Computed values

Zr on Hf's site next to interstitial Cu in monoclinic HfO2 [P21/c] (charge 0, spin 1/2, about C1 symmetry, nucleus: Hf with 7 O at 2.07 to 2.27 Å and 1 Cu at 2.72 Å, 3.39 Å from the atom with the most spin) was studied in PBEsol on HSE06 geometries (remark: this charge is never the stable one), where its Voronoi atomic spin population ρ equals 0.074 electrons. Within HSE06, a Ru interstitial defect in 4H-carborundum (4H polytype, charge +1, spin 1/2, about Cs symmetry, nucleus: Si with 4 C at 1.84 to 1.88 Å, 4.01 Å from the atom with the most spin) is found to have a Voronoi atomic spin population ρ of 0.029 electrons, a s-orbital spin population in the atom's PAW sphere of 0.007 electrons, a PAW-sphere p spin population of the atom of 0.017 electrons and a d-projected spin magnetization within the atom's PAW sphere of 0.001 electrons.